DFT results

substitutional Ti at the Si site 2.6 Å below the Si-terminated (011) surface of MnP-type RhSi, lattice constants ordered b < a < c / rev-vdW-DF2 / h_Ti above the clean-surface top atomic plane -2.30 angstrom / distance of Ti from the ideal lattice position 0.27 angstrom / distance from the titanium atom to its nearest rhodium neighbor 2.36 angstrom / distance from the titanium atom to its nearest silicon neighbor 2.81 angstrom / Ti Bader charge 1.38 e / Δr<sub>max</sub> (host atoms) 0.37 angstrom
Ti in place of one Ir atom 3.5 Å below the Si-terminated IrSi(011) surface, axes b < a < c / rev-vdW-DF2 / h_Ti above the clean-surface top atomic plane -3.30 angstrom / distance of Ti from the ideal lattice position 0.22 angstrom / distance from the titanium atom to its nearest silicon neighbor 2.58 angstrom / distance from the titanium atom to its nearest iridium neighbor 2.64 angstrom / Ti Bader charge 1.32 e / Δr<sub>max</sub> (host atoms) 0.26 angstrom
Ti in place of one Ir atom 4.4 Å below the Al/Ir-terminated IrAl(110) surface / rev-vdW-DF2 / h_Ti above the clean-surface top atomic plane -4.26 angstrom / distance of Ti from the ideal lattice position 0.17 angstrom / distance from the titanium atom to its nearest aluminum neighbor 2.69 angstrom / distance from the titanium atom to its nearest iridium neighbor 2.78 angstrom / Ti Bader charge 1.13 e / Δr<sub>max</sub> (host atoms) 0.18 angstrom
Cu(100) with one Cu atom 3.6 Å below the surface replaced by Ti / rev-vdW-DF2 / h_Ti above the clean-surface top atomic plane -3.53 angstrom / distance of Ti from the ideal lattice position 0.02 angstrom / distance from the titanium atom to its nearest copper neighbor 2.57 angstrom / Ti Bader charge 1.23 e / Δr<sub>max</sub> (host atoms) 0.11 angstrom